harmonic transition-state theory on r2SCAN+rVV10//rev-vdW-DF2 run on the reaction MoCl4* + H* → MoCl3* + HCl* on Si-terminated Mo5Si3(110) (remark: the same calculation in rev-vdW-DF2 missed its lab check on barriers; the barrier may be far too high, as the path may not begin at the reactant's lowest pose; the path may not begin at the reactant's pose; only an estimate, as no saddle converged; further bonds break past the saddle) finished: log10 of the reverse reaction rate per site in s⁻¹ at unit coverages and 300 °C = -2.6
harmonic transition-state theory on RPBE//rev-vdW-DF2 run on CHC* → CH* + C* step on the Si-terminated (210) surface of HfSi (axes b < c < a) (remark: the surface itself rearranges) finished: log10 of the reverse reaction rate per site in s⁻¹ at unit coverages and 300 °C = 1.2
harmonic transition-state theory on optB88-vdW//rev-vdW-DF2 run on surface decomposition of AlClI₃* to AlClI₂* + I* on the Al termination of NiAl(100) (remark: the same calculation in rev-vdW-DF2 missed its lab check on barriers) finished: log10 of the reverse reaction rate per site in s⁻¹ at unit coverages and 300 °C = 11.2
harmonic transition-state theory on r2SCAN+rVV10//rev-vdW-DF2 run on the reaction CH2CHNCCH2* → CH2CNCCH2* + H* on Co/Si-terminated CoSi2(110) (remark: the same calculation in rev-vdW-DF2 missed its lab check on barriers) finished: log10 of the reverse reaction rate per site in s⁻¹ at unit coverages and 300 °C = 6.9, common logarithm of the reaction probability per molecule striking the surface from the gas at 300 °C = 0.0
harmonic transition-state theory on RPBE//rev-vdW-DF2 run on reaction Ru(C2H5)Cp(CO)2* + O* → Ru(C2H5)Cp(CO)* + CO2* on Ru(10-11) (remark: a bond is so stretched that an adsorbate may be little more than its pieces; the saddle is only one stage's, and another may be higher; the barrier may be far too high, as the path may not begin at the reactant's lowest pose; DFT didn't follow the whole path) finished: log10 of the reverse reaction rate per site in s⁻¹ at unit coverages and 300 °C = -3.2
harmonic transition-state theory on r2SCAN+rVV10//rev-vdW-DF2 run on the reaction SiH4* + F* → SiH3* + HF* on Si-terminated IrSi(011) (axes b < a < c) precovered with 5.1 F per nm², 1.57 nm² cell (remark: the same calculation in rev-vdW-DF2 missed its lab check on clean surfaces' barriers; the barrier may be too high, as the path starts above the reactants' lowest state; DFT didn't follow the whole path) finished: log10 of the reverse reaction rate per site in s⁻¹ at unit coverages and 300 °C = -6.9
harmonic transition-state theory on RPBE//rev-vdW-DF2 run on reaction TiCp(NH)Cl3* → TiCpCl3* + NH* on N/Ti-terminated TiN(100) (remark: an adsorbed state has a lower form, perhaps behind a barrier) finished: log10 of the reverse reaction rate per site in s⁻¹ at unit coverages and 300 °C = 6.4
harmonic transition-state theory on RPBE//rev-vdW-DF2 run on reaction TaH3(cyclo[CCHCHCHCH])(Cp)* → TaH3(Cp)* + cyclo[CCHCHCHCH]* on N-terminated ε-TaN(10-11) (remark: the saddle has no imaginary mode on a rigid slab; the barrier may be too low, as DFT didn't follow the whole path) finished: log10 of the reverse reaction rate per site in s⁻¹ at unit coverages and 300 °C = 0.5
harmonic transition-state theory on rev-vdW-DF2 run on reaction Mo(PhMe)2* + O* → Mo(cyclo[C(CH2)CHCHCHCHCH])(PhMe)* + OH* on Mo(110) (remark: this method missed its lab check on barriers; an adsorbate's ring lies on the surface, and has nearly left its metal) finished: log10 of the reverse reaction rate per site in s⁻¹ at unit coverages and 300 °C = -18.2
harmonic transition-state theory on rev-vdW-DF2 run on reaction PtO(Cp)* → PtO* + (Cp)* on Pt(111) (remark: this method missed its lab check on barriers) finished: log10 of the reverse reaction rate per site in s⁻¹ at unit coverages and 300 °C = 4.3
harmonic transition-state theory on r2SCAN+rVV10//rev-vdW-DF2 run on surface reaction SiH₄* → SiH₃* + H* over Rh(111) at a Me-amd coverage of 2.5 per nm², 1.57 nm² cell, Me-amd: N,N'-dimethylacetamidinate (remark: the same calculation in rev-vdW-DF2 missed its lab check on clean surfaces' barriers; a bond is so stretched that an adsorbate may be little more than its pieces; the path may rise further; only an estimate, as no saddle converged; the slab's lower magnetic state isn't used) finished: log10 of the reverse reaction rate per site in s⁻¹ at unit coverages and 300 °C = -15.3
harmonic transition-state theory on rev-vdW-DF2 run on the reaction Si3H8* → SiH3SiH2SiH2* + H* on Si-terminated C54-TiSi2(111) precovered with 5.9 I per nm², 1.36 nm² cell (remark: this method missed its lab check on clean surfaces' barriers; the surface itself rearranges; an adsorbed state may be short-lived; the layer has a lower arrangement that the search missed; the layer rearranges into a higher form than its reference, and a lower one may exist) finished: log10 of the reverse reaction rate per site in s⁻¹ at unit coverages and 300 °C = 3.8